Computed values

Compound	Space group	System	Functional	Remark	Maximum zone-center phonon frequency (no LO-TO splitting) [cm⁻¹]
CdHg4SeTe4	R3m	+4.5% biaxial strain in the (11-20) plane, other dimensions held	Stillinger-Weber (force field)	without LO-TO splitting	203
SrMn₂H₆	P6/mmm	-	DFT (PBEsol)	without LO-TO splitting	1333